First-principles data

compound & symmetry & functional & mean nearest-neighbour distance of I [Å] \\
\hline
AgBrI$_{5}$Sr & P1, No. 1 & DFT-PBEsol & 2.770 \\
AgBr$_{5}$ISr & P1, No. 1 & DFT-PBEsol & 2.694 \\
ClCs$_{2}$I$_{3}$Mg & Immm, No. 71 & DFT-r2SCAN & 2.967 \\